DFT results

Experimentally, AgReO4 (I41/a) has a density of 7.05 g/cm³ (298 K) and a bulk modulus of 31 GPa. According to r2SCAN, scheelite-type AgReO4 has a shear modulus of 12.9 GPa, a Young's modulus of 35.6 GPa, a Poisson ratio of 0.38, a density of 7.13 g/cm³, a hydrostatic bulk modulus of 48.1 GPa and a universal anisotropy index of 0.17.
According to r2SCAN, LaPt5Si3 (Cmcm, orthorhombic) has a formation energy of -0.97 eV/atom.
At the r2SCAN+rVV10 level, Ca8AuAs5 (I-4, tetragonal) shows a hole mass (in the ab plane) of 1.2 m_e and a hole mass (along c) of 1.3 m_e.
At the r2SCAN+U level, MgW2O6 (Pmn21) shows a formation energy of -2.27 eV/atom.
At the r2SCAN shifted to the HSE06 gap level, beta-CuB4O7 shows a refractive index at long wavelengths of 1.75, an electronic permittivity of 3.06, a refractive index at 589 nm of 1.77, a birefringence at long wavelengths of 0.101, a birefringence at 589 nm of 0.117 and a Abbe number of 57.
At the r2SCAN level, HfNi3Pt4 (I4/mmm, tetragonal) shows a magnetic moment of 0.34 μB/atom.
According to r2SCAN, Ta4Ir2N (Fd-3m, cubic) has a formation energy of -0.79 eV/atom.
At the HSE06 level, RbNaPdAs (P2_1/m, monoclinic) shows a calculated band gap of 0.00 eV.
According to r2SCAN shifted to the HSE06 gap, Sr5Co2N4 (P4/ncc) has a refractive index at long wavelengths of 2.55, an electronic permittivity of 6.48, a refractive index at 589 nm of 2.47, a birefringence at long wavelengths of 0.045, a birefringence at 589 nm of 0.363 and an onset of direct absorption at 1 per μm of 1.46 eV.
At the r2SCAN level, Li6NBrCl2 (C2/m, monoclinic) shows a formation energy of -1.34 eV/atom.
According to r2SCAN, Ca2Pd4Sn3Ge (P-4m2, tetragonal) has a resistivity times mean free path along worst axis of 33.7 ×10⁻¹⁶ Ω m².
At the r2SCAN level, La4Co (I41/amd) shows a calculated band gap of 0.00 eV.